First-principles data

crystal & symmetry & system & theory & remark & result \\
\hline
the aqueous cleavage of the Si-N bond of Si(OH)3-NHSi(OH)3 (a cluster model of silicon nitride) by H3PO4 with H3O⁺ & - & 3 further explicit waters, etchant at 1 mol/L, its parts already together, associative path & B3LYP-D4/C-PCM & this method missed its lab check; ωB97M-V's Si-N barriers are far below those from measured etch rates & G(top) − G(bottom) at 25 °C for the two points that set the ωB97M-V barrier 31.8 kJ mol⁻¹ \\
4H-SiC & P63mc & Se on C's site, 4H polytype, charge +1, spin 1/2, on the hexagonal site of C, about Cs symmetry, nucleus: Si with 4 C at 1.88 to 1.90 Å, 2.68 Å from the atom with the most spin & r²SCAN on HSE06 geometries & the isotropic part lacks core polarization & isotropic hyperfine interaction with the ²⁹Si nucleus 5.20 MHz; ²⁹Si anisotropic HFCC A_aniso (A∥ = A_iso + 2A_aniso) -1.91 MHz \\
amorphous HfO2 with 6.7 F per nm² & - & surface F atom (bonded to Hf; accepting an H bond from O; 1.6 Å below the adsorbate-free surface's top heavy atom) beside intact adsorbed MeOH, coverage 0.84 per nm² & r²SCAN ΔSCF on r²SCAN+rVV10 geometries & its lab check passed, but had no case like this; one small patch, and a learned potential made the glass; the surface is metastable, as it has a lower form; a bond of the surface opens & F 1s core-level binding energy (CLBE, from the surface's pre-adsorption vacuum level, aligned to one measured peak) 690.89 eV \\
zinc blende InP & - & mercury replacing indium, ground-state configuration in each charge state & DFT (r2SCAN) & - & principal value of the isotropic elastic dipole tensor, P, for q = -1 and EF = E_VBM (positive = expansive) -0.4 eV \\
amorphous InGaZnO_x (In/Ga/Zn molar ratio 3/1/1) & - & O atom (bonded to 4 In; 3.86 Å from the defect) at an O vacancy holding one H (charge +1; as H on metal; the missing O was bonded to 1 In and 2 Ga; nearest metals Ga at 1.9 Å, Ga at 2.2 Å, In at 2.8 Å, In at 3.4 Å and In at 3.5 Å) & LAK on r²SCAN geometries & such values missed their lab check; a learned potential made the glass & C_Q(¹⁷O) 1.88 MHz \\
zinc blende ZnS & - & hydrogen in an interstitial position & G0W0@r²SCAN + r²SCAN relaxation energies & the host's gap may be too narrow; a doubtful quasiparticle; not converged with the cell's size; not checked against measurements & charge-state transition level (+/-) referenced to the VBM 2.42 eV \\
rutile SnO2 & P42/mnm & Cl on O's site, charge +1, no free-carrier scattering, 1e20 defects/cm³, 300 K, relaxation-time approximation & HSE06 (partly with r²SCAN force constants) + T-matrix and Boltzmann transport & the same calculation in r2SCAN missed its lab check on dopants that give free carriers; the defect's scattering is probably a little low; rough, as an atom is too loosely held to be harmonic & phonon frequency f_50 at 50% of the accumulated κph 2.8 THz; phonon mean free path Λ corresponding to a normalized cumulative thermal conductivity of 50% 77 nm \\
ZnSnO₃ in non-crystalline form & - & reaction Sn-O + H2 → Sn-H + H-O of one molecule with one Sn-O bond, local environment of one typical 2 Å bond: 5 O around the attacked Sn, 2 Sn and 1 Zn around the leaving O, whose remaining bonds make 126° and 132° with that bond & rev-vdW-DF2 on r²SCAN+rVV10 geometries & the same calculation in r2SCAN+rVV10 missed its lab check on reaction energies; a learned potential made the glass; the search is unsure in glasses with a metal; reducing the cations instead may be far more favourable; the attacked bond doesn't fully break & reaction energy relative to the gas-phase molecule and the pristine glass (negative = exothermic) 1.04 eV \\